Simulation summary

According to RPBE//rev-vdW-DF2, CH2 adsorbed on Ir(111) precovered with 1.9 (EtCp) per nm² (1.61 nm² cell) (remark: the same calculation in rev-vdW-DF2 missed its lab check on clean surfaces; an adsorbed state may be short-lived) has a formation energy referenced to gas-phase CH4 and H2 of 1.15 eV.

According to r2SCAN+rVV10//rev-vdW-DF2, CH2 on MnP-type RhSi(011) (axes b < a < c), Si termination, precovered with 12.6 Si per nm² (1.58 nm² surface supercell) (remark: the same calculation in rev-vdW-DF2 missed its lab check on clean surfaces; the search may have missed a lower arrangement of the layer) has a formation energy referenced to gas-phase CH4 and H2 of 0.10 eV and a change in adsorbate binding energy from the clean surface (positive = weakened, negative = strengthened) of -0.85 eV.

According to r2SCAN+rVV10, the hydrogen interstitial (H_i) in the vicinity of the monolayer MoS2/a-Al2O3 interface (0.3 Å into the monolayer MoS2 from interface 2, bonded to 1 O at charge +1, bonded to 1 S at charge -1, Fermi level at the VBM of monolayer MoS2, against H2 molecules) (remark: one site in one model; not checked against measurements) has a defect formation energy in charge state 0 of 1.37 eV and a defect formation energy in charge state -1 of 3.00 eV.

At the DFT (r2SCAN) level, C on Si's site near the interface of SiO2 on the polar faces of 4H-SiC (2.3 Å into the amorphous SiO2 from interface 2, the C face, (000-1), of 4H-SiC against SiO2, at a site bonded to 4 O, Fermi level at the VBM of 4H-SiC, against graphite and Si) (remark: one site in one model; includes a wider rearrangement of the stack; not checked against measurements) shows a defect formation energy in charge state 0 of 7.60 eV.

At the r2SCAN+rVV10//rev-vdW-DF2 level, CCN adsorbed on Pt(111) (remark: the same calculation in rev-vdW-DF2 missed its lab check) shows a ΔE_f (vs. CH4(g), NH3(g), H2(g)) of 4.17 eV.

At the rev-vdW-DF2 level, the SiCl2I adsorbate on a Ni/Si-terminated NiSi(010) slab (bulk axes b < a < c) (remark: this method missed its lab check) shows a formation energy with HCl(g), SiH4(g), HI(g) and H2(g) as reference species of -3.62 eV.

At the rev-vdW-DF2 level, OH adsorbed on Mo(110) already carrying 2.9 (CH3)3CN adsorbates per square nanometre (1.75 nm² surface supercell) (remark: this method missed its lab check on clean surfaces) shows a formation energy referenced to gas-phase H2O and H2 of -1.32 eV.

According to optB88-vdW//rev-vdW-DF2, HCO adsorbed on Al-terminated D023-ZrAl3(110) (remark: the same calculation in rev-vdW-DF2 missed its lab check) has a ΔE_f (vs. CH4(g), H2O(g), H2(g)) of 1.01 eV.

At the optB88-vdW//rev-vdW-DF2 level, adsorbed H atom on O-precovered Rh(211), O precoverage 5.6 × 10¹⁴ cm⁻² (1.07 nm² surface supercell) (remark: the same calculation in rev-vdW-DF2 missed its lab check on clean surfaces; the search may have missed a lower arrangement of the layer) shows an energy of formation from H2(g) of -0.37 eV and a change in adsorbate binding energy from the clean surface (positive = weakened, negative = strengthened) of 0.15 eV.

At the r2SCAN+rVV10//rev-vdW-DF2 level, CH2CH2OH adsorbed on the Ru(0001) surface precovered with 11.8 × 10^14 F atoms/cm² (1.02 nm² surface supercell) (remark: the same calculation in rev-vdW-DF2 missed its lab check on clean surfaces) shows a ΔE_f (vs. CH4(g), H2O(g), H2(g)) of 1.59 eV and a change in adsorbate binding energy from the clean surface (positive = weakened, negative = strengthened) of 0.42 eV.

According to HISS, oxygen interstitial in low-density a-InGaZnO4 with a density of 5.53 g cm⁻³ (at a site where it rests at charge 0 as a peroxide ion, with O bonded to Ga at 1.86 Å, and O bonded to Zn at 2.12 Å, Zn at 2.14 Å, In at 2.22 Å, Fermi level at the conduction band minimum, against ½O2) (remark: a learned potential made the glass; not checked against measurements, and a related check on crystals missed; one site in one model; a lower form exists) has a formation energy in charge state -2 of -1.80 eV.

According to HISS, oxygen interstitial close to the amorphous HfO2/amorphous SiO2 interface (5.0 Å into the amorphous SiO2 from interface 1, bonded to 1 O + 1 Si at charge 0, bonded to 2 Si at charge -2, Fermi level at the VBM of amorphous HfO2, against O2 molecules) (remark: one site in one model; not checked against measurements) has a defect formation energy in charge state 0 of 1.29 eV, a defect formation energy in charge state -1 of 5.38 eV and a defect formation energy in charge state -2 of 9.59 eV.